With vdW-DF3-opt1, we obtain for Cu4Ni4Zn [I4/mmm, tetragonal] a DOS near E_F (about ±0.2 eV) of 0.831 states/eV per atom.

Calculations on KNaPb2Br6 [R3] with r²SCANh yield a calculated largest energy gap near the Fermi level of 3.645 eV and a calculated energy gap between occupied and unoccupied states of 3.645 eV.

With HISS, we obtain for the (001) facet of CaH4Pt [Immm, orthorhombic] (film 10.2 angstroms in thickness) an ionization energy of 7.24 eV.

With GAM, we obtain for a neutral vacancy on the Ni sublattice (next to 2 Co and 10 Ni) in CoNi7 [Fm-3m, cubic] (32-atom supercell) a DOS near E_F (about ±0.4 eV) of 1.433 states/eV per atom, a spin polarisation in the vicinity of the Fermi level of -79.02 %, a total magnetic moment per cell of 25.75 μ_B and a max. atomic spin moment m_s of 1.942 μ_B.

With r²SCAN+rVV10, we obtain for La2ZnCrO6 [R-3] a total magnetic moment per atom of 0.20 Bohr magnetons per atom.

Calculations on Sb substituting for Pb in Pb3Zn3V2TeO14 [P321] (1 in 6) with r2SCAN yield a total magnetic moment per cell of 1 μ_B and a max. atomic spin moment m_s of 0.148 μ_B.

Calculations on the (001) surface of SiSn [Fmmm] (21.9 Å film, hydrogen-capped) with r2SCAN yield a distance between the slab's top and bottom atomic planes, not counting H of 20.11 Å and a closest contact distance among atoms other than hydrogen of 2.422 Å.

Calculations on PtRu [P4/mmm, tetragonal] with r²SCAN+rVV10 (remark: doubtful: it includes the strain energy of another functional's geometry) yield a formation energy per atom of 0.08 eV per atom.

With HSE06, we obtain for CHf5N4 [C2/m, monoclinic] a calculated E_g of 0.00 eV.

Calculations on Te substituting for Br (site 4 of 5) in Br10NiY6 [P-1, triclinic] (on 1 of 20 sublattice sites) with r2SCAN yield a calculated energy gap between occupied and unoccupied states of 0.291 eV.

Calculations on the (100) surface of Hg3Zn2Te5 [Imm2] (6.7 Å film) with HSE12 (remark: doubtful: it includes the strain energy of another functional's geometry) yield a surface energy of 0.20 J/m^2.

Calculations on Ni2RhSc3 [P4/mmm, tetragonal] with PET-OMat-S (machine-learned potential) yield an arithmetic mean of the Voigt and Reuss shear moduli of 46.92 GPa, a VRH-averaged elastic modulus E of 123.7 GPa, a c11 of 179.9 GPa, a c12 of 78.99 GPa, a c13 of 85.76 GPa and a c33 of 160.8 GPa.